Computed values

WO3 glass, reaction W-O + H2 → W-H + H-O of one molecule with one W-O bond, representative scissile bond of 2.02 Å, attacked W center 5-fold coordinated by O, departing O 2-fold by W with a bond angle of 170°
functional: r2SCAN+rVV10
remark: barely checked against measurements; a learned potential made the glass; its cells are open ones, with large voids; probably about 0.2 eV too low, to judge by coupled cluster on molecules; the search is unsure in glasses with a metal; reducing the cations instead may be far more favourable; the attacked bond doesn't fully break
E(TS) − E(free molecule) − E(empty glass): 1.79 eV
reaction barrier measured from the molecule's most stable state beside the bond: 1.91 eV